- β-Si3N4 [P63/m], P on Si's site next to P on Si's site, net spin 1 μB at charge -1 and 0 μB at charge -2: DD-r2SCAN (remark: it has rearranged away from the named sites; one charge is never the lowest (negative U); such values missed their lab check) 0 K emission peak width (FWHM) for capture of a VBM hole by the -2 charge state 0.66 eV
- wurtzite GaN [P63mc], vacancy of Ga next to interstitial F, net spin 1 μB at charge -1 and 0 μB at charge -2: DD-r2SCAN (remark: such values missed their lab check) FWHM at 0 K of the luminescence from electron capture by a centre of charge -1 0.41 eV, 0 K emission peak width (FWHM) for capture of a VBM hole by the -2 charge state 0.37 eV
- diamond (C), substitutional vanadium atom, overall spin moment 0 μB when the defect charge is +1, 1 μB when it is 0: DD-r2SCAN (remark: such values missed their lab check) FWHM at 0 K of the luminescence from electron capture by a centre of charge +1 0.19 eV
- cubic Y2O3 [Ia-3, #206], Ni_Y defect, on Y bonded to 6 O at 2.28 Å on average, magnetization 1 μB per cell at charge -2 and 0 μB per cell at charge -3, not the lowest-energy form at charge -2: HSE06 hybrid DFT (remark: it has rearranged away from the named sites; the host also self-traps holes; such values missed their lab check) 0 K emission peak width (FWHM) for capture of a VBM hole by the -3 charge state 0.47 eV
- rutile GeO2 [P42/mnm], Ag on Ge's site, net spin 2 μB at charge -1 and 1 μB at charge -2: HISS (remark: such values missed their lab check) 0 K emission peak width (FWHM) for capture of a VBM hole by the -2 charge state 0.62 eV
- Si, Cd_Si defect, overall spin moment 3 μB when the defect charge is +1, 2 μB when it is 0: DD-r2SCAN (remark: the spin is unsure; such values missed their lab check) FWHM at 0 K of the luminescence from electron capture by a centre of charge +1 0.13 eV
- c-BN, V_N defect, overall spin moment 1 μB when the defect charge is 0, 0 μB when it is -1: DD-r2SCAN (remark: a lower electronic state was found; such values missed their lab check) 0 K emission peak width (FWHM) for capture of a VBM hole by the -1 charge state 0.90 eV
- monoclinic Ga2O3, Zr_Ga–V_O, Ga site: 6-fold O coordination, mean distance 2.00 Å, O site: 3-fold Ga coordination, mean distance 1.87 Å, net moment 1 μB (q = +2) and 0 μB (q = +1), metastable geometry for q = +2: DD-r2SCAN (remark: one charge is never the lowest (negative U); the pair isn't bound at some charges; the host also self-traps holes; such values missed their lab check) 0 K emission peak width (FWHM) for capture of a VBM hole by the +1 charge state 0.52 eV
- HfZrO4 [Pc], Sb on Hf's site, net spin 1 μB at charge 0 and 0 μB at charge -1: r2SCAN meta-GGA (remark: one charge is never the lowest (negative U); such values missed their lab check) FWHM at 0 K of the luminescence from electron capture by a centre of charge 0 0.55 eV
- InGaZnO4 [P2/m, #10], Hf_In–W_In, cations ordered, sites In with 6 O at a mean 2.19 Å and In with 6 O at a mean 2.19 Å, net moment 1 μB at charge +3 and 2 μB at charge +2, taken in its metastable configuration at charge +2: DD-r2SCAN (remark: the pair isn't bound at some charges; such values missed their lab check) 0 K emission peak width (FWHM) for capture of a VBM hole by the +2 charge state 0.51 eV
- GaP, Cl_P defect, overall spin moment 0 μB when the defect charge is +2, 1 μB when it is +1: r2SCAN meta-GGA (remark: one charge is never the lowest (negative U); such values missed their lab check) FWHM at 0 K of the luminescence from electron capture by a centre of charge +2 0.10 eV, 0 K emission peak width (FWHM) for capture of a VBM hole by the +1 charge state 0.10 eV
- rutile TiO2 [P42/mnm, #136], Re_Ti defect, M_tot = 1 μ_B at q = +2, M_tot = 2 μ_B at q = +1, metastable state at q = +1: HISS (remark: depends on the cell's size; such values missed their lab check) FWHM at 0 K of the luminescence from electron capture by a centre of charge +2 0.51 eV
- rhombohedral perovskite LaAlO3, Sb_Al defect, overall spin moment 1 μB when the defect charge is +1, 0 μB when it is 0: DD-r2SCAN (remark: one charge is never the lowest (negative U); such values missed their lab check) 0 K emission peak width (FWHM) for capture of a VBM hole by the 0 charge state 0.57 eV
- zinc-blende GaAs [F-43m], Sn on Ga's site next to a vacancy of As, net spin 0 μB at charge 0 and 1 μB at charge -1: r2SCAN meta-GGA (remark: the same atoms are lower as another defect; such values missed their lab check) 0 K emission peak width (FWHM) for capture of a VBM hole by the -1 charge state 0.10 eV
- HfO2 [Pca21, #29], N_O defect, O site in a shell of 3 Hf, mean radius 2.10 Å, charge states +4 and +3 with net moments of 1 μB and 0 μB respectively: DD-r2SCAN (remark: it has rearranged away from the named sites; one charge is never the lowest (negative U); such values missed their lab check) FWHM at 0 K of the luminescence from electron capture by a centre of charge +4 0.59 eV
- 4H-SiC, complex formed by scandium substituting for silicon and vanadium substituting for silicon, kk configuration on Si sites, total magnetic moment 0 μ_B for q = 0 and 1 μ_B for q = -1, metastable configuration for q = 0: r2SCAN meta-GGA (remark: such values missed their lab check) FWHM at 0 K of the luminescence from electron capture by a centre of charge 0 0.39 eV, 0 K emission peak width (FWHM) for capture of a VBM hole by the -1 charge state 0.39 eV
- AlN, V_Al–V_N, overall spin moment 0 μB when the defect charge is +2, 1 μB when it is +1: r2SCAN meta-GGA (remark: the spin is unsure; may be a broken-symmetry spin state; such values missed their lab check) FWHM at 0 K of the luminescence from electron capture by a centre of charge +2 0.44 eV
- hexagonal La2O3, Co_La defect, overall spin moment 4 μB when the defect charge is 0, 3 μB when it is -1: HSE06 hybrid DFT (remark: the host also self-traps holes; such values missed their lab check) 0 K emission peak width (FWHM) for capture of a VBM hole by the -1 charge state 0.53 eV
- tetragonal SrTiO3, Ag_Ti defect, overall spin moment 1 μB when the defect charge is 0, 2 μB when it is -1: HISS (remark: one charge is never the lowest (negative U); depends on the cell's size; may include a distortion of the host itself; such values missed their lab check) FWHM at 0 K of the luminescence from electron capture by a centre of charge 0 0.65 eV
- rutile SnO2 [P42/mnm], Ir on Sn's site, net spin 2 μB at charge +1 and 1 μB at charge 0: DD-r2SCAN (remark: such values missed their lab check) FWHM at 0 K of the luminescence from electron capture by a centre of charge +1 0.50 eV, 0 K emission peak width (FWHM) for capture of a VBM hole by the 0 charge state 0.50 eV
- α-Al2O3, Hg_Al defect, overall spin moment 1 μB when the defect charge is 0, 0 μB when it is -1: HSE06 hybrid DFT (remark: such values missed their lab check) FWHM at 0 K of the luminescence from electron capture by a centre of charge 0 0.58 eV
- zircon-type HfSiO4, Fe_Hf defect, overall spin moment 5 μB when the defect charge is -1, 4 μB when it is -2: HSE06 hybrid DFT (remark: such values missed their lab check) FWHM at 0 K of the luminescence from electron capture by a centre of charge -1 0.56 eV, 0 K emission peak width (FWHM) for capture of a VBM hole by the -2 charge state 0.56 eV